Calculated properties

With PET-MAD-S 1.6 (machine-learned potential), we obtain for an Y2ScIn2(100) slab [P4/mbm, tetragonal] (7.8 Å thick film) a surface energy of 1.42 J/m2.
Calculations on Pd3Si4 [C2/m, monoclinic] with revTPSS (remark: doubtful: it includes the strain energy of another functional's geometry) yield a formation energy of -0.36 eV/atom.
With GGA-PBEsol, we obtain for Au6CuAl2 [Fmmm, orthorhombic] a lowest optical phonon at the zone centre (negative if imaginary) of 44.52 cm⁻¹.
With HISS, we obtain for a GdNiAl(10-10) slab [P-62m, hexagonal] (17.7 Å thick film) a computed band gap of 0.00 eV.